Simulation summary

Q: What does HSE06 hybrid DFT give for a Re-for-Si substitution in alpha-quartz silicon(IV) oxide (No. 154) (charge 0, spin 1/2, about C2 symmetry, nucleus: Si with 4 O at 1.61 to 1.62 Å, 3.11 Å from the atom with the most spin, mean of 2 alike) (remark: the isotropic part lacks core polarization)?
A: The ²⁹Si principal hyperfine coupling constant (smallest in magnitude) is -18.9 MHz, the middle principal silicon-29 HFC value by magnitude is -19.2 MHz and the largest-magnitude principal value of the ²⁹Si hyperfine tensor is -24.4 MHz.

Q: What does HSE06 hybrid DFT give for Cl on Si's site in diamond cubic Si (Fd-3m) (charge 0, spin 1/2, about C1 symmetry, nucleus: Si with 3 Si at 2.30 to 2.31 Å, 4.35 Å from the atom with the most spin) (remark: may be spin-contaminated; rough, as it's sensitive to the k-mesh; the isotropic part lacks core polarization)?
A: The ²⁹Si principal hyperfine coupling constant (smallest in magnitude) is -123 MHz, the middle principal silicon-29 HFC value by magnitude is -124 MHz and the largest-magnitude principal value of the ²⁹Si hyperfine tensor is -282 MHz.